HSE06 ΔSCF on r2SCAN geometries predicts that Hf on Al's site next to Mg on Al's site in rhombohedral LaAlO3 in R-3c (charge 0, atom: Mg with 6 O at 1.95 to 2.01 Å, part of the defect) (remark: such values missed their lab check, which had only other elements; the frozen core may make Mg's shifts 10 to 20% too large) has a Mg 2p core-level binding energy shift relative to substitutional Mg on the Al site in charge state -1 of 0.03 eV.
PBEsol ΔSCF on r2SCAN geometries predicts that an Ag-on-Zn substitution next to a Mg-on-Zn substitution in OZn (charge -1, atom: Mg with 4 O at 1.91 to 1.96 Å, part of the defect) (remark: such values missed their lab check, which had only other elements; the frozen core may make Mg's shifts 10 to 20% too large) has a Mg 2p core-level binding energy shift relative to substitutional Mg on the Zn site in charge state 0 of -0.53 eV.